Calculated properties

gaseous V(NtBu)F3 (name: (tert-butylimido)trifluorovanadium) was studied in ωB97M-V//ωB97X-D3(BJ), where its V 3d character of the added electron's orbital in the geometry-optimised anion equals 75 %, its F 2p character of the added electron's orbital in the geometry-optimised anion equals 14 %, its proportion of the added electron's orbital lying outside the occupied shells of the free atoms at the optimized anion geometry equals 6 % and its rms radius of the added electron's orbital at the anion equilibrium geometry equals 1.1 angstrom.